At the PET-MAD-S 1.6 (machine-learned potential) level, HfTeF2 (space group No. 123) shows a bulk modulus of 81 GPa. At the PET-OMat-S (machine-learned potential) level, Zn6SeS2Te3 (space group No. 157) (remark: without LO-TO splitting) shows a highest zone-center phonon frequency of 279 cm⁻¹. According to PBEsol, MgCdS2 (space group No. 160) (-1.5% biaxial strain in the (10-10) plane) has a static dielectric constant of 7.9. At the PBEsol level, NaLiNb2O6 (space group No. 146) (+2% biaxial strain in the (0001) plane) shows a volume of 11.7 Å³ per atom.